{"formula": "isolated HfO2(011) slab of 5 cation layers cleaved from the bulk polar orthorhombic Pmn21 phase", "case": "indexed on a 3.4 × 5.1 × 3.8 Å cell, with 2 H2O taken up on each face per 43 Å² cell, faces named by its polarization as cut", "xc": "one-shot HSE06 on r²SCAN+rVV10 orbitals and geometries", "remark": "not checked against measurements", "energy of the parent bulk crystal relative to the bulk monoclinic (P21/c) phase [meV per cation]": 136.2}
{"formula": "a free-standing (100) film of 8 cation layers cut from cubic (Fm-3m) ZrO2", "case": "bare, held to its symmetry", "xc": "one-shot HSE06 on r²SCAN+rVV10 orbitals and geometries", "remark": "not checked against measurements", "energy of the parent bulk crystal relative to the bulk monoclinic (P21/c) phase [meV per cation]": 174.4}
{"formula": "free-standing (111) slab of polar orthorhombic (Pca21) Hf0.5Zr0.5O2 with 5 cation layers", "case": "polar axis c, Hf and Zr in alternate planes, with 4 × (O replaced by 2 F) on each face per 45 Å² cell", "xc": "r²SCAN+rVV10", "remark": "not checked against measurements", "energy of the parent bulk crystal relative to the bulk monoclinic (P21/c) phase [meV per cation]": 38.7, "vacuum level difference between the polar faces (positive minus negative) [eV]": -0.69, "ΔIP vs. bare film (bulk VBM reference, mean of both surfaces) [eV]": 1.69}